Simulation summary

Formula  Case  Method  Remark  Result
clean Ru(0001)  C atom (bonded to 3 H and C) of intact adsorbed Pt(MeCp)Me3, adsorption density 0.99 nm⁻²  r2SCAN+rVV10  partly dissociated, with a bond stretched by over 18%; at best metastable, as a reacted form is lower  distance from C to its nearest bonded H neighbour 1.09 Å; length of the longest carbon–hydrogen bond 1.10 Å; C–C bond length 1.49 Å; height h above the top non-H atom of the adsorbate-free slab 3.5 Å
α-cristobalite SiO2 (101) with silanol number αOH = 4.9 nm⁻² (single silanols)  C atom (in C2H5Cl3Mo; bonded to 3 H and C) of the adsorbed product of the step O-MoCl4* + BEt3 → O-MoEtCl3* + BEt2Cl (earlier: MoCl5 binds at O-H and loses Cl as HCl), adsorption density 0.61 nm⁻²  r2SCAN+rVV10  the product may have lower forms  distance from C to its nearest bonded H neighbour 1.09 Å; length of the longest carbon–hydrogen bond 1.10 Å; C–C bond length 1.53 Å; height h above the top non-H atom of the adsorbate-free slab 1.2 Å
Mo(110), with half a layer of O in threefold hollows (2×1)  C atom (bonded to 3 H and N; one of 3 alike) of intact adsorbed NMe3, coverage 0.89 per nm²  r2SCAN+rVV10  -  distance from C to its nearest bonded H neighbour 1.09 Å; length of the longest carbon–hydrogen bond 1.10 Å; r(C-N) 1.47 Å; height h above the top non-H atom of the adsorbate-free slab 2.0 Å
clean (0001) face of Al2O3 in the alpha phase  C atom (in CH3; bonded to 3 H, and to Al of the surface) of reacted SiMe3(OMe) (split into C3H9OSi (on Al and O) and CH3 (on Al)), adsorption density 0.73 nm⁻²  r2SCAN+rVV10  other products may be lower  distance from C to its nearest bonded H neighbour 1.09 Å; length of the longest carbon–hydrogen bond 1.10 Å; d(C–Al_surf) 1.97 Å; height h above the top non-H atom of the adsorbate-free slab 2.6 Å
hydroxylated monoclinic HfO2 (-111) facet with 2.3 terminal OH and 2.3 μ-OH groups per nm²  C atom (in C6H15HfN2; bonded to 3 H and C; C-C 1.51 Å) of the adsorbed product of the step O-Hf(NEtMe)3* → O-Hf(NEtMe)(NMeCHMe)* + HNEtMe (earlier: Hf(NEtMe)4 binds at O-H and loses NEtMe as HNEtMe), adsorption density 0.76 nm⁻²  r2SCAN+rVV10  the product may have lower forms  distance from C to its nearest bonded H neighbour 1.09 Å; length of the longest carbon–hydrogen bond 1.10 Å; height h above the top non-H atom of the adsorbate-free slab 2.8 Å